Simulation summary

Compound	Symmetry	Theory	Result
monoclinic Sc$_{2}$VO$_{5}$	C2	r2SCAN+U	elastic stiffness C46 -2.9 GPa
tetragonal PdO	-	r²SCAN	elastic stiffness C11 250 GPa; elastic stiffness C12 95.6 GPa; elastic stiffness C13 162 GPa; elastic stiffness C33 355 GPa; elastic stiffness C44 24.6 GPa; elastic stiffness C66 17.5 GPa